| compound | space group | system | method | remark | result |
|---|---|---|---|---|---|
| GaN | - | Ti substitutional on Ga (Ti$_\text{Ga}$), charge 0, spin 1/2, about Cs symmetry, nucleus: Ti with 4 N at 1.99 to 2.04 Å, part of the defect and with the most spin | r2SCAN on HSE06 geometries | transition-metal guests' couplings missed their lab check; much of the isotropic part may be the PAW potential's error; the orbital term is left out, and may be large; in a test radical the isotropic part was over 25% off the all-electron value | ⁴⁷Ti Fermi contact term a$_{iso}$ 19.9 MHz |
| LiPd$_2$Tl | I4/mmm | r2SCAN-relaxed structure | r2SCAN | - | average carrier speed at the Fermi level 10.7 ×10⁵ m/s |
| bare Ru(0001) versus AlN(0001), with NH2 on three in four of the top Al atoms and NH3 on the rest | - | initial uptake of tricarbonyl(trimethylenemethane)ruthenium after the inhibitor butanal (100 Pa; a layer with a one-molecule gap in each cell wherever it stays), precursor at 10 Pa | transition-state theory on r2SCAN+rVV10 (no better than guessing on published processes) | this method missed its lab check on sticking probabilities; first steps on ideal surfaces, not a film's selectivity; this approach missed its lab check on selectivity; uptake on AlN is rough; uptake on Ru(0001) is rough | log10[uptake rate on Ru(0001) / uptake rate on AlN] at 150 °C 19.5; log10[uptake rate on Ru(0001) / uptake rate on AlN] at 250 °C 16.0; log10[uptake rate on Ru(0001) / uptake rate on AlN] at 350 °C 13.5 |
| a free-standing (001) film of 6 cation layers cut from polar orthorhombic (Pca21) HfO2 | - | polar axis c, with 1 × (O replaced by NH) on each face per 26 Å² cell, faces named by its polarization as cut | PBEsol on r2SCAN+rVV10 geometries | not checked against measurements; the film left that phase as it relaxed, and what it became depends on the search | excess energy normalised to surface area, averaged over both sides, taking the crystal and free NH$_3$ and H$_2$O at 0 K as zero 2.150 J/m²; total energy referenced to the monoclinic (P21/c) bulk crystal and isolated NH$_3$ and H$_2$O at T = 0 K 645.9 meV per cation |
| bare Mo(110) | - | Mo(CO)6 adsorbed on a full inhibitor layer of (dimethylamino)trimethylsilane (bound by SiMe3(NMe2) → SiC5H14N* + ½ H2; 2.0 per nm²), less one molecule per cell,, 1.54 nm² cell | transition-state theory on optB88-vdW//r2SCAN+rVV10 | not checked against measurements; the adsorbed molecule has taken so much charge that it has all but reacted; with estimated vibrations | Arrhenius activation energy of molecular desorption at 250 °C 5.13 eV; 150 °C rate constant for desorption as the intact molecule, as log10(k/s⁻¹) -40.6; 250 °C rate constant for desorption as the intact molecule, as log10(k/s⁻¹) -28.9; 350 °C rate constant for desorption as the intact molecule, as log10(k/s⁻¹) -21.0 |
| alpha-Al$_2$O$_3$ | R$\bar{3}$c | N interstitial (N$_\text{i}$), charge +3, atom: Al with 6 O at 1.82 to 2.17 Å and 1 N at 2.19 Å, 2.2 Å from the defect | r2SCAN ΔSCF | such values missed their lab check, which had only other elements; metastable, as the same atoms form a lower defect | Al 2p core-level shift relative to the perfect crystal 1.55 eV; Al 2p initial-state CLS vs. defect-free bulk 1.57 eV; final-state relaxation contribution to the Al 2p BE shift from the perfect-lattice value -0.02 eV |
| clean (100)-oriented TiN surface | - | reaction [C4H10O3Si]H* + Ru(EtCp)2 → [C4H10O3Si]Ru(EtCp)* + EtCpH (Ru(EtCp)2 = bis(ethylcyclopentadienyl)ruthenium) at a full inhibitor layer of butyltrihydroxysilane (bound by Si(nBu)(OH)3 → SiC4H11O3* + ½ H2; 5.6 per nm²), less one molecule per cell,, 1.78 nm² surface unit cell, gas-phase pressure of 10 Pa | transition-state theory on rev-vdW-DF2//r2SCAN+rVV10 | not checked against measurements; from a constrained structure, not a true saddle; with estimated vibrations | Arrhenius E$_a$ of the reaction from the adsorbed state at 250 °C 6.13 eV; base-10 logarithm of the unimolecular rate constant from the adsorbed state in s⁻¹ at 250 °C -45.6; log10 of the reaction probability at 250 °C -59.2 |
| the reaction Al(CH3CH(CH2)CH3)2* → Al(CH3CH(CH2)CH3)* + CH3CH(CH2)CH3* on Al/Sc-terminated Al3Sc(111) | - | - | harmonic transition-state theory on rev-vdW-DF2 | this method missed its lab check on barriers | log10 of the forward rate coefficient in s⁻¹ at 200 °C 4.5; log10 of the forward rate coefficient in s⁻¹ at 300 °C 6.0; log10 of the forward rate coefficient in s⁻¹ at 400 °C 7.0; log10 of the reverse rate coefficient in s⁻¹ per surface site at 300 °C, for unit coverages of the reacting species 6.8 |
| gas-phase reaction Al(CH2CHCH2)(N(CH3)2)2 → AlH(CH2CHCH2)(N(CH3)2) + CH3NCH2 | - | - | transition-state theory on ωB97M(2)//PBE0-D3(BJ) with Lindemann falloff | the same calculation in ωB97M-V missed its lab check on main-group rates | log₁₀ of the unimolecular rate constant k$_{uni}$ (s⁻¹) at 300 °C in 100 Pa of N$_2$ -3.1 |
| second transition state in the aqueous cleavage of the Si-O bond of Si(CH3)(OH)2-OSiH3 (a cluster model of a low-k organosilicate) by HF2⁻ | - | 3 further explicit waters, etchant at 1 mol/L, associative path; at this point: Si-O breaks and H transfer | B3LYP-D4/C-PCM | - | length of the Si–O bond to the leaving group 1.952 angstrom; imag. freq. (abs. value) 168 cm-1 |
| Si | - | substitutional Zn (Zn$_\text{Si}$), N$_{defect}$ = 1e20 cm^-3, charge state -2, free-carrier scattering omitted | PBEsol (partly with r2SCAN force constants) + T-matrix and Boltzmann transport | the same calculation in r2SCAN missed its lab check on dopants that give free carriers | LTC at 300 K with a 20 nm boundary MFP 11.6 W/m-K; LTC at 300 K with a 100 nm boundary MFP 21.7 W/m-K; LTC at 300 K with a 1000 nm boundary MFP 36.3 W/m-K |
| amorphous In-Ga oxide (In:Ga = 3:1) | - | O atom (bonded to 4 In; 2.96 Å from the defect) at an O vacancy (charge 0; the missing O was bonded to 3 In; nearest metals In at 1.7 Å, In at 2.0 Å, In at 2.1 Å, In at 3.7 Å and In at 3.7 Å) | r2SCAN | not checked against measurements; a learned potential made the glass; the structure isn't a minimum in HSE06; it may ionize in a larger cell; with the core hole its sign may differ | O 1s BE shift (initial state only) vs. mean O BE of the defect-free film 0.02 eV; O 1s binding energy shift without final-state effects, relative to the same atom in the absence of the defect 0.15 eV |